{"formula": "C49 HfSi₂", "sg": "Cmcm", "case": "dilute-limit Ga incorporation", "xc": "DFT-r2SCAN", "remark": "it replaces Si; with a chemical potential of 0.0 eV for the replaced atom", "heat of solution from its element [eV]": -0.18}
{"formula": "white tin (Sn)", "case": "dilute-limit Ag incorporation", "xc": "DFT-r2SCAN", "remark": "it replaces Sn", "heat of solution from its element [eV]": 0.36, "change of volume [Å³ per solute atom]": -10.1, "strongest binding with a neighbouring vacancy [eV]": -0.06}
{"formula": "kagome FeSn", "sg": "P6/mmm", "case": "dilute-limit Ga incorporation", "xc": "DFT-r2SCAN", "remark": "it replaces Sn; with a chemical potential of 0.0 eV for the replaced atom", "heat of solution from its element [eV]": -0.30}
{"formula": "Ti₇VN₈", "sg": "Fm3̄m", "case": "dilute-limit Al incorporation", "xc": "DFT-r2SCAN", "remark": "it replaces Ti; with a chemical potential of -2.86 eV for the replaced atom", "heat of solution from its element [eV]": -1.43}